Calculated properties

Formula	Symmetry	Case	Functional	Remark	Result
orthorhombic GeSbTe	Pnna, #52	2D form, thickness of 2 layers	DFT (r2SCAN)	-	conduction band minimum below the vacuum level 3.92 eV
trigonal vanadium tin oxide V₂SnO₆(112̄0) surface	P3̄1m, #162	t_film = 9.7 Å	DFT (r2SCAN)	doubtful: the run may have ended in a false, metastable or unconverged electronic or spin state	VBM depth below vacuum 5.90 eV